First-principles data

## Ge2 Hf1 Nb1 Ta2 (#63)
r²SCAN results
density: 12.14 g/cm³
mean distance to the nearest neighbour: 2.717 Å
lattice constant a: 5.415 Å
lattice constant b: 14.51 Å
lattice constant c: 5.418 Å
mean distance from Hf to its 5 nearest neighbours: 2.757 Å

## Ca2AuN (R-3m)
r²SCAN0 results
theoretical smallest direct gap: 2.305 eV